formula & symmetry & system & method & remark & result \\
\hline
Be$_2$Si & Fm$\bar{3}$m & (001)-plane biaxial strain: +1% & PW91 & - & density of states within about 0.2 eV of the Fermi level 0.131 states/eV per atom \\
Sc2YLuO6 & Pm & - & MACE-MPA-0 (machine-learned potential) & - & shear modulus (Hill average) 60.30 GPa; Young's modulus (Hill average) 159.2 GPa; Poisson's ratio (Hill average) 0.320; longitudinal speed of sound in a polycrystal 6.433 km/s; transverse speed of sound in a polycrystal 3.311 km/s; elastic Debye temperature 462.7 K \\
Cs$_2$SnI$_6$ double perovskite & - & - & DFT (PBE) & doubtful: the gap is so narrow that the bands may be inverted & mean electron mass 0.22 electron masses \\
SnSi$_5$Ge$_6$ & C2 & biaxially strained by +2% in the (010) plane, cell otherwise fixed & DFT (PBEsol) & without LO-TO splitting & top optical phonon 383 cm⁻¹ \\
Mo$_6$PtAl & Pm$\bar{3}$ & - & DFT (PBEsol) & - & energy of formation -0.20 eV per atom \\
CoI$_2$ & P$\bar{3}$m1 & pressurized to 1 GPa & rev-vdW-DF2 & - & change in volume -3.510 % \\
Ge2SbScTe5 & P3m1 & - & r2SCAN meta-GGA & - & calculated band gap 0.34 eV \\
Ti$_2$PbC MAX phase & - & (0001)-plane biaxial strain: +0.75% & DFT (PBEsol) & - & strain normal to the (0001) plane -0.386 % \\